Calculated properties

Within HSE06, the (100) face of Ca8Sr4Ba (C2/m, monoclinic) (d_slab = 12.6 Å) is found to have a density of states N(E) averaged over approximately EF ± 0.2 eV of 1.027 states/eV per atom.
Within r²SCAN, germanium on the aluminum site in Sn3AlLa4 (Pmm2, orthorhombic) (1 out of 4) is found to have a density of states N(E) averaged over approximately EF ± 0.4 eV of 0.768 states/eV per atom.
Within r²SCAN, Cu substituting for Mg (site 3 of 3) in Ca2Mg9La (C2/m) (1 in 27) is found to have a ΔE_sub of 0.30 eV.
Within rev-vdW-DF2, nitrogen on the sulfur site (next to 3 Ti) in PtTiS4 (P-3m1, trigonal) (1 out of 16) is found to have a ΔE_sub of 1.16 eV.